{"compound": "BiBr2 + Br⁺ + 2e⁻ channel in the electron ionization of gas-phase BiBr3", "method": "ωB97M-V//ωB97X-D3(BJ)", "remark": "not checked against measurements", "thermochemical threshold at 0 K [eV]": 14.14}
{"compound": "NbN", "space_group": "P-6m2", "system": "copper diffusion by exchange with a vacancy, substitutional on the N site, paired with V_N", "method": "PBEsol on r2SCAN geometries", "remark": "not checked against measurements", "solute–vacancy binding energy (positive = attractive) [eV]": 0.65}
{"compound": "(0001) face of beta-Si3N4 carrying 6.0 NH2 sites and 6.0 NH sites per nm²", "system": "band of the scissor of NH2 bonded to Hf and Si (one mode per cell) at the reacting site after the step N-H* + Hf(NMe2)4 → N-Hf(NMe2)3* + HNMe2, in-plane cell area of 1.5 nm²", "method": "GGA-PBEsol", "remark": "such values missed their lab check in r2SCAN+rVV10; the product may have lower forms", "wave number (harmonic) [cm⁻¹]": 1507}
{"compound": "vacancy-compensated Tm-doped Pca2₁ ZrO2, Tm on 18.8% of cation sites and vacancies on 4.69% of O sites", "system": "zero stress, single Zr26Tm6O61 SQS, single domain, axis 1 ∥ long axis, axis 3 ∥ P (fluorite reference)", "method": "r²SCAN", "remark": "not checked against measurements; the polar phase is strongly distorted; functionals disagree widely", "piezoelectric coefficient e33 [C/m²]": 0.23}